Calculated properties

r2SCAN+rVV10 gives anatase TiO2 with 2 N for O and 1 O vacancy in 16 formula units (lowest arrangement found, stress-free, space group Pm) (remark: not checked against measurements) a shortest unit-cell edge of 3.755 Å, a second-largest lattice parameter of 3.790 Å, a longest unit-cell edge of 9.690 Å, a V per formula unit of 34.47 Å^3 and a maximum deviation of the atoms from their ideal crystallographic positions of 1.80 Å.

r2SCAN+rVV10 gives α-PbO2-type TiO2 with 2 Zn for Ti and 2 O vacancies in 8 formula units (most favorable arrangement found, P1 symmetry, no external stress) (remark: not checked against measurements; the α-PbO2-type cell is probably only metastable; the α-PbO2-type cell is partly reconstructed; the α-PbO2-type cell's phonons weren't tested) a shortest unit-cell edge of 4.802 Å, a second-largest lattice parameter of 4.983 Å, a longest unit-cell edge of 5.368 Å, a V per formula unit of 31.06 Å^3 and a maximum deviation of the atoms from their ideal crystallographic positions of 1.13 Å.

r2SCAN+rVV10 predicts that Si-substituted brookite TiO2 (3 Si replacing Ti per 8 formula units) (single SQS, zero stress, space group P1) (remark: not checked against measurements; the brookite cell's phonons weren't tested) has a shortest unit-cell edge of 4.965 Å, a second-largest lattice parameter of 5.238 Å, a longest unit-cell edge of 8.884 Å, a V per formula unit of 28.88 Å^3 and a maximum deviation of the atoms from their ideal crystallographic positions of 0.21 Å.

r2SCAN+rVV10 gives the α-PbO2 form of TiO2 co-doped on the Ti sublattice with 1 Y and 1 V per 8 formula units (most favorable arrangement found, P1 symmetry, no external stress) (remark: not checked against measurements; the α-PbO2-type cell is partly reconstructed; the α-PbO2-type cell's phonons weren't tested) a shortest unit-cell edge of 4.648 Å, a second-largest lattice parameter of 4.915 Å, a longest unit-cell edge of 5.542 Å, a V per formula unit of 31.65 Å^3 and a maximum deviation of the atoms from their ideal crystallographic positions of 0.41 Å.